r2SCAN predicts that the (101̄7) surface plane of rhombohedral Hf₂Ti₂N₃ (hafnium titanium nitride) (R3̄m, #166) (slab: large) has a r²SCAN adsorption energy of H of -1.38 eV, a r²SCAN adsorption energy of S of -3.66 eV and a r2SCAN adsorption energy of H relative to that of S of 2.28 eV.
DD-RSH-CAM with spin-orbit coupling predicts that tetragonal Mg₃HgZn₁₂Te₁₆ (magnesium mercury zinc telluride) (I4̄m2, #119) has a theoretical Eg of 2.40 eV.
r2SCAN gives the (041) surface plane of orthorhombic Zr₃Ni₂Ge₃ (zirconium nickel germanide) (Cmcm, #63) (NM calculation) an E_vac − EF of 3.58 eV.
r2SCAN predicts that the (001) surface plane of tetragonal Zr₂TaC₃ (zirconium tantalum carbide) (I4/mmm, #139) has a surface formation energy of 1.60 J/m^2.
r2SCAN+rVV10 predicts that Hg2UO4 (P21/c) (no spin) has an E_form of -2.01 eV/atom.
r2SCAN predicts that Pt15CuSi8 (I-4m2) has a volume per atom of 15.4 Å^3/atom.
r2SCAN+rVV10 gives orthorhombic Cd₄TeSe₃ (Pmm2, #25) a hole effective mass in the heaviest direction of 44.94 m_e, a splitting between the top two valence bands at the VBM of 0.16 eV, a smallest separation ΔE_min to the next band for near-edge hole states of 0.08 eV and a splitting between the spin-up and spin-down valence band maxima of 0.00 eV.
r2SCAN predicts that orthorhombic La₆MgSi₂ (lanthanum magnesium silicide) (Immm, #71) has a maximum atomic magnetic moment μ_max of 0.14 μ_B, a net magnetization of 0.03 T and a magnitude of the spin polarisation P at the Fermi energy of 3 %.
RPBE gives the (112̄3) surface plane of rhombohedral Hf₃O (hafnium oxide) (R3̄c, #167) (remark: on (11−23), next to Hf) a dissociation barrier of adsorbed N₂ (RPBE) of 0.37 eV.
r2SCAN gives the (0001) surface plane of trigonal SrZn₂P₂ (strontium zinc phosphide) (P3̄m1, #164) a surface formation energy of 0.58 J/m^2.
r2SCAN gives tetragonal KNaGdNbO₅ (101) (P4/nmm, #129) a surface formation energy of 0.62 J/m^2.
r2SCAN gives Hf24Mo8C32N (P1) (no spin) a volume per atom of 11.9 Å^3/atom.
r2SCAN predicts that tetragonal intermetallic Gd₂Pd₂In (201) (P4/mbm, #127) has a r²SCAN adsorption energy of H of -0.52 eV, a r²SCAN adsorption energy of CO of -1.243 eV and a difference in adsorption energy (H minus CO) at the r2SCAN level of 0.72 eV.
r2SCAN gives rhombohedral intermetallic Sc₄Zn₃Al (R3̄m, #166) (remark: 55% if the elements aren't told apart) a Wulff area ratio A_{hkl}/A_total for the dominant form of 28 %.
r2SCAN predicts that tetragonal NdFe₄B₄ (neodymium iron boride) (P4₂/n, #86) has an E_form of -0.30 eV/atom.
r2SCAN gives hexagonal intermetallic Gd₃Pd₂In₃ (P6̄2m, #189) a total magnetic moment per atom of 0.00 μB per atom.
r2SCAN predicts that trigonal intermetallic Li₃Ni₄Ga₂ (P3̄m1, #164) has a bulk modulus of 107 GPa.
r2SCAN gives the (112) surface plane of orthorhombic Ce₃Rh₄Si₄ (cerium rhodium silicide) (Immm, #71) a surface formation energy of 1.47 J/m^2.
HSEsol gives Ag8Mg15HgGa8Te32 (I-4) a theoretical Eg (with SOC) of 1.78 eV, a D_calc of 5.01 g/cm3 and a formation energy ΔEcp relative to the most competing phases of 12 meV per atom.
r2SCAN gives Zr8N (P-3m1) (no spin) a D_calc of 6.42 g/cm3, a cohesive energy per atom of 6.04 eV/atom and a DOS at the Fermi level of 0.629 per eV per atom.
r2SCAN+rVV10 predicts that Cu3PSe4 (Pmn21) has an E_form of -0.20 eV/atom.
PBEsol gives cubic LiMgPdSb (lithium magnesium palladium antimonide) (F4̄3m, #216) (compare: mixture) a volume V from the PBE functional revised for solids (PBEsol) of 16.94 Å^3/atom and a formation energy calculated with the PBEsol functional of -0.597 eV/atom.
the study of a defect (r2SCAN, against HSE06's band edges, with one trapped carrier's self-interaction removed) predicts that interstitial Cu in Sc2O3 (R-3c) has a defect formation energy at mid-gap under the most favorable growth conditions of 2.77 eV and an interstitial formation energy at mid-gap (elemental reference) of 2.77 eV.
r2SCAN+rVV10 predicts that orthorhombic intermetallic HfVGa (Imma, #74) has a volume per atom of 16.7 Å^3/atom.
r2SCAN, with the LDA for the positron gives triclinic Ni₇PtSi₈ (nickel platinum silicide) (P1̄, #2) a perfect-crystal positron annihilation lifetime of 119 ps.
r2SCAN predicts that cubic Ba₃InN (barium indium nitride) (Pm3̄m, #221) has a maximum atomic magnetic moment μ_max of 0.65 μ_B, a net magnetization of 0.00 T, a magnitude of the spin polarisation P at the Fermi energy of 0.00 % and an energetic preference for ferromagnetism over the lowest-lying alternative ordering of -15 meV per magnetic atom.
PBEsol predicts that hexagonal LuOs₃B₂ (lutetium osmium boride) (P6/mmm, #191) has a G of 139 GPa and an elastic modulus of 357 GPa.
r2SCAN gives orthorhombic Ca₂CdTe₃ (calcium cadmium telluride) (Pnma, #62) a total magnetic moment per atom of 0.00 μB per atom.
the study of a defect (r2SCAN+rVV10, against HSE06's band edges) gives the silver self-interstitial (Agᵢ) in monoclinic Ag₂In₂Se₃S (C2, #5) a defect formation energy at mid-gap under the most favorable growth conditions of 0.67 eV and an interstitial formation energy at mid-gap (elemental reference) of 0.67 eV.
r2SCAN gives tetragonal Eu₄H₉ (europium hydride) (I4/mmm, #139) a volume per atom of 13.1 Å^3/atom.
HSE06 gives tetragonal Bi₁₅FeV₁₆O₆₄ (bismuth iron vanadium oxide) (I4̄m2, #119) a theoretical Eg of 2.77 eV.
r2SCAN+rVV10 gives a neutral tellurium vacancy (V_Te) in arsenopyrite-type RuSbTe a change in net spin moment caused by a single vacancy of 0.00 μ_B.